We ran r2SCAN on Ga_Hf^0 (site 1 of 2) in Hf2GaN [R3m, rhombohedral] (28-atom host supercell, chemical potentials taken from the elemental phases) and found that its E_form is 2.78 eV.
We ran r2SCAN+rVV10 on Ge_Te^0 (site 2 of 3) in Ge4SeTe3 [Cm, monoclinic] (32-atom host supercell, chemical potentials taken from the elemental phases) (remark: doubtful: it includes the strain energy of another functional's geometry) and found that its E_form is 1.23 eV.
We ran mBEEF on Pd_Sc^0 in ScPd2In2 [P-3m1, trigonal] (30-atom host supercell, chemical potentials taken from the elemental phases) (remark: doubtful: it includes the strain energy of another functional's geometry) and found that its E_form is 2.03 eV.
We ran HSE06 on a neutral I vacancy (site 2 of 3) in CuI3 [P-1] (32-atom cell, Cu-rich) (remark: doubtful: it includes the strain energy of another functional's geometry) and found that its E_form is -0.15 eV.
We ran PET-MAD-S 1.6 (machine-learned potential) on a neutral In vacancy in Hf2InC MAX phase [P63/mmc] (32-atom cell, from the pure elements) and found that its E_form is 2.57 eV.
When Vac_N^0 in CdHgC4N4S4 [P1, triclinic] (28-atom host supercell, chemical potentials taken from the elemental phases) is calculated with LDA (remark: doubtful: it includes the strain energy of another functional's geometry), the E_form is 3.18 eV.
We ran HSE06 on Ir_Ca^0 in Ca2Ir3ZnGa4 [P-4m2, tetragonal] (30-atom host supercell, chemical potentials taken from the elemental phases) (remark: doubtful: it includes the strain energy of another functional's geometry) and found that its E_form is 3.12 eV.
When Vac_I^0 (site 2 of 4) in TlAlI4 [P2_1/c, monoclinic] (24-atom host supercell, chemical potentials taken from the elemental phases) is calculated with LDA (remark: doubtful: it includes the strain energy of another functional's geometry), the E_form is 3.07 eV.
When a neutral B interstitial in ScHf6N8 [Fm-3m] (60-atom cell, from the pure elements) is calculated with rVV10 (remark: doubtful: it includes the strain energy of another functional's geometry), the E_form is 1.13 eV.
We ran mBEEF on Y_Co^0 in YTaCo4B4 [P4/mmm, tetragonal] (40-atom host supercell, chemical potentials taken from the elemental phases) (remark: doubtful: it includes the strain energy of another functional's geometry) and found that its E_form is 5.37 eV.
We ran r2SCAN on a neutral Zr vacancy in Mg2Hf2Zr [I4/mmm] (25-atom cell, from the pure elements) and found that its E_form is 3.05 eV.
We ran r2SCAN on Vac_In^0 (site 2 of 4) in In4GaP2Sb3 [P1, triclinic] (30-atom host supercell, chemical potentials taken from the elemental phases) (remark: doubtful) and found that its E_form is 3.51 eV.
When Vac_Ti^0 in LiTl2TiCl6 [R-3, rhombohedral] (40-atom host supercell, chemical potentials taken from the elemental phases) is calculated with r2SCAN (remark: doubtful: the run may have ended in a false, metastable or unconverged electronic or spin state), the E_form is 3.49 eV.
When a neutral Cs vacancy in CsIrS2 [P63/mmc] (32-atom cell, from the pure elements) is calculated with PBEsol, the E_form is 1.44 eV.
We ran HSE06 on Vac_Mg^0 in MgCd2HgTe4 [Amm2, orthorhombic] (32-atom host supercell, chemical potentials taken from the elemental phases) (remark: doubtful: it includes the strain energy of another functional's geometry) and found that its E_form is 4.41 eV.
When Vac_Sr^0 in Sr3RhIn3Sn2 [P31m, trigonal] (27-atom host supercell, chemical potentials taken from the elemental phases) is calculated with HSE06 (remark: doubtful: it includes the strain energy of another functional's geometry), the E_form is 3.06 eV.
We ran HSE06 on a neutral N vacancy (5-fold site) in LaTaN2O [Pmc21] (40-atom cell, from the pure elements) (remark: doubtful: it includes the strain energy of another functional's geometry) and found that its E_form is 3.76 eV.
When Ga_P^0 in Ga4PAsSb2 [Pmm2, orthorhombic] (32-atom host supercell, chemical potentials taken from the elemental phases) is calculated with r2SCAN, the E_form is 1.58 eV.
When a neutral Se-on-Te antisite (site 3 of 5) in Sb4SeTe5 [Cm] (30-atom cell, from the pure elements) is calculated with PET-OMAD-S+D3(BJ) (machine-learned potential), the E_form is -0.19 eV.
We ran LDA on Cu_i^0 in SnSi3 [Cm, monoclinic] (40-atom host supercell, Sn-rich regime) (remark: doubtful: it includes the strain energy of another functional's geometry) and found that its E_form is 0.91 eV.
When Ca_Li^0 in LiCaAs [P4/nmm, tetragonal] (24-atom host supercell, chemical potentials taken from the elemental phases) is calculated with PET-OMat-S (machine-learned potential), the E_form is 1.19 eV.
We ran r2SCAN-L on Vac_H^0 (site 3 of 3) in NaH3O2 [Pbca, orthorhombic] (48-atom host supercell, chemical potentials taken from the elemental phases) (remark: doubtful: it includes the strain energy of another functional's geometry) and found that its E_form is 2.82 eV.
We ran LDA on a neutral Ca vacancy (13-fold site) in Ca3Mg2Ag [P4/mmm] (24-atom cell, from the pure elements) (remark: doubtful: it includes the strain energy of another functional's geometry) and found that its E_form is 1.21 eV.
When a neutral Ga vacancy (site 2 of 2) in InGaSb2 [C222] (36-atom cell, from the pure elements) is calculated with r2SCAN, the E_form is 0.32 eV.
We ran optB88-vdW on Vac_S^0 (next to 1 Mo and 2 Ta) in TaMoS2Se2 [Pmc2_1, orthorhombic] (24-atom host supercell, chemical potentials taken from the elemental phases) (remark: doubtful: it includes the strain energy of another functional's geometry) and found that its E_form is 3.34 eV.
We ran TM on Vac_Mo^0 in TaNb2W2Mo [Amm2, orthorhombic] (24-atom host supercell, chemical potentials taken from the elemental phases) (remark: doubtful: it includes the strain energy of another functional's geometry) and found that its E_form is 4.11 eV.
We ran r2SCAN on a neutral S-on-Bi antisite in SrBiBS4 [P-1] (28-atom cell, from the pure elements) and found that its E_form is 2.11 eV.
We ran r2SCAN on Se_Ag^0 (site 2 of 2) in K2Ag2TiSe4 [C222, orthorhombic] (36-atom host supercell, chemical potentials taken from the elemental phases) and found that its E_form is 2.02 eV.
When Te_Se^0 (site 1 of 3) in W2Se3Te [P-6m2, hexagonal] (36-atom host supercell, chemical potentials taken from the elemental phases) is calculated with SevenNet-0 (machine-learned potential) (remark: doubtful: it includes the strain energy of another functional's geometry), the E_form is 0.79 eV.
We ran SevenNet-0 (machine-learned potential) on Vac_Ti^0 (3-fold site) in Ti4SnN2O [P-6m2, hexagonal] (32-atom host supercell, chemical potentials taken from the elemental phases) and found that its E_form is 2.36 eV.
We ran r2SCAN+D3(BJ)-ATM+SOC on Vac_Cu^0 in Ca5Cu2Cd [I4/mcm, tetragonal] (32-atom host supercell, chemical potentials taken from the elemental phases) (remark: doubtful: it includes the strain energy of another functional's geometry) and found that its E_form is 0.64 eV.
When Vac_Rh^0 (site 4 of 4) in Ta2MoRh9 [P4/mmm, tetragonal] (48-atom host supercell, chemical potentials taken from the elemental phases) is calculated with PBEsol, the E_form is 2.92 eV.